Simulation summary

Task: estimate the MN15-L result for KAuH3 (I4/mmm, #139).
Answer: direction-averaged hole mass mh (harmonic mean) 0.354 m₀

Q: What does r2SCAN+D3(BJ)-ATM give for AgCuHgSiSe4 (I-4, #82) (remark: doubtful: the gap is so narrow that the bands may be inverted)?
A: The direction-averaged hole mass mh (harmonic mean) is 0.137 m₀.